Computed values

## Cr2Te3Se in P21, No. 4
DFT (PBEsol) results
mixing enthalpy with respect to Pa-3 CrSe2 and Pa-3 CrTe2: 19.84 meV atom⁻¹
ν (Hill average): 0.235
aggregate compressional wave velocity V_P: 4.309 km/s
polycrystalline transverse sound velocity: 2.537 km/s
Debye temperature from elastic wave velocities: 300.5 K